a-SiO2 surface at a coverage of 4.1 OH/nm², band of the symmetric Si-O stretch of O bonded to two Si (mixed with the Si-C stretch of CH2 bonded to C and Si; the lower in wavenumber of 2 such; one mode per cell) at the reacting site after the step O-H* + O-Si(nPr)Cl2* → (O)2Si(nPr)Cl* + HCl (earlier: Si(nPr)Cl3 binds at O-H and loses Cl as HCl), simulation cell of 1.5 nm² / PBEsol (remark: not checked against measurements; one small patch, and a learned potential made the glass; the product may have lower forms; less sure, as it couples to atoms that were held; rough, from few k-points) / integrated IR absorption intensity per cell, summed over both in-plane polarisations: 74 km/mol